{"formula": "NbAs2", "sg": "C2/m, No. 12", "xc": "MACE-MPA-0 (machine-learned potential)", "E_f [eV/atom]": -0.5}
{"formula": "antiperovskite AlY3C", "xc": "GGA-PBEsol", "E_f [eV/atom]": -0.5}
{"formula": "Zr2TiSnS2Se6", "sg": "Cm, No. 8", "case": "2 + 2 superlattice", "xc": "HSE06+D3(BJ)", "E_f [eV/atom]": -1.2}
{"formula": "MgZr2", "sg": "R-3m, No. 166", "xc": "PET-MAD-S 1.6 (machine-learned potential)", "E_f [eV/atom]": 0.0}
{"formula": "ordered AlAs0.5P0.5", "sg": "P-6m2, No. 187", "case": "1 + 1 superlattice", "xc": "PET-MAD-S 1.6 (machine-learned potential)", "E_f [eV/atom]": -0.4}
{"formula": "Cs2AuCuTe2", "sg": "C2/m, No. 12", "xc": "SOGGA", "remark": "doubtful: it includes the strain energy of another functional's geometry", "E_f [eV/atom]": -0.5}
{"formula": "Ti4AlGaO2", "sg": "P-3m1, No. 164", "case": "2 + 2 superlattice", "xc": "r²SCAN", "E_f [eV/atom]": -1.6}
{"formula": "WMoRuRh", "sg": "P4mm, No. 99", "case": "1 + 1 superlattice", "xc": "PET-OMat-S (machine-learned potential)", "E_f [eV/atom]": -0.1}
{"formula": "Ni2CuAuSn8", "sg": "P4/mmm, No. 123", "case": "2 + 2 superlattice", "xc": "MACE-MPA-0 (machine-learned potential)", "E_f [eV/atom]": -0.1}
{"formula": "ordered Ta0.5Nb0.5Ir3", "sg": "P-3m1, No. 164", "case": "2 + 2 superlattice", "xc": "mBEEF", "E_f [eV/atom]": -0.7}
{"formula": "Hf2Sn", "sg": "I4/mcm, No. 140", "xc": "LAK", "remark": "doubtful: it includes the strain energy of another functional's geometry", "E_f [eV/atom]": -0.2}
{"formula": "CaCdSi2O6", "sg": "P4/mmm, No. 123", "case": "1 + 1 superlattice", "xc": "MACE-MPA-0 (machine-learned potential)", "E_f [eV/atom]": -2.4}
{"formula": "TaNbCo", "sg": "P4/nbm, No. 125", "case": "2 + 2 superlattice", "xc": "HSE", "remark": "doubtful: it includes the strain energy of another functional's geometry", "E_f [eV/atom]": 0.0}
{"formula": "GeSb2Se4", "case": "two-dimensional crystal", "xc": "MACE-MPA-0 (machine-learned potential)", "remark": "doubtful: it includes the strain energy of another functional's geometry", "E_f [eV/atom]": -0.2}
{"formula": "Ag2InGaO4", "sg": "P2/m", "case": "1 + 1 superlattice", "xc": "mBEEF", "remark": "doubtful: it includes the strain energy of another functional's geometry", "E_f [eV/atom]": -1.3}
{"formula": "AuIn2Sn2Sb", "sg": "P2/c", "case": "2 + 2 superlattice", "xc": "PET-OMat-S (machine-learned potential)", "E_f [eV/atom]": 0.0}